Calculated properties

* rutile GeO2 (space group P42/mnm): PBEsol m$_e$* 0.23 m_e
* ordered In$_{0.5}$Sc$_{0.5}$N (space group P-4m2, No. 115): MS2 m$_e$* 0.26 m_e